We ran r2SCAN+D3(BJ)-ATM on a zinc dopant on an arsenic site (Zn_As) in lanthanum platinum arsenide La₂Pt₃As (Fmmm, #69) (1 in 6) and found that its average DOS within approximately ±0.4 eV of the Fermi level is 0.476 states/eV per atom.